First-principles data

Formula	Case	Theory	Remark	Segregation energy from the film's middle (negative if favorable) [eV per Ta]
vacuum-separated HfO2 (001) slab containing 6 cation planes and constructed from the non-centrosymmetric orthorhombic structure (space group Pca2_1)	polar axis c, 1×2 cell, with 2 × (OH⁻ added on the positive face and H⁺ added on the negative face), doped with 1 Ta for Hf and 1 N for O per 52 Å² cell, dopants in the outermost cation layer at the polarization's negative face	r2SCAN on r2SCAN+rVV10 geometries	the same calculation in r2SCAN+rVV10 missed its lab check; includes a lasting rearrangement of the host	-1.236